Calculated properties

r2SCANh predicts that Ca2RuCuO6 (space group R3) (remark: doubtful) has a largest local spin magnetic moment μ_spin of 1.852 μB.